Crystal  Symmetry  System  Method  Remark  Result
cubic titanium(IV) carbide (TiC)  Fm-3m  Be substituting for C, chemical-potential range limited by precipitation of the pure elements or by vacancies forming spontaneously, without other compounds as competing phases  RPBE on r2SCAN geometries  not checked against measurements  solution energy of Be under Ti-rich conditions, relative to bulk Be 2.12 eV; solution energy of Be under C-rich conditions, relative to bulk Be 2.63 eV
bond-switching model of amorphous SiO2 at normal density  -  one HCl molecule, min.-energy site, 1 cell, d(center–nearest atom) = 3.26 Å in pristine glass, min. contact d(H···O) = 2.01 Å  r2SCAN on r2SCAN+rVV10 geometries  not checked against measurements; the glass is a bond-switching model  dissolution energy (referenced to the free gas, negative if favorable) -0.22 eV
AuAl2  Fm-3m  Cu on Al's site  PBEsol on r2SCAN geometries  not checked against measurements  solution energy of Cu relative to bulk Cu and bulk Al 1.00 eV
Ta2C  P-3m1  Bi on C's site, rich limits set by the pure elements or spontaneous vacancies, ignoring other compounds  r²SCAN  not checked against measurements  solution energy of Bi under Ta-rich conditions, relative to bulk Bi 9.19 eV; solution energy of Bi under C-rich conditions, relative to bulk Bi 11.39 eV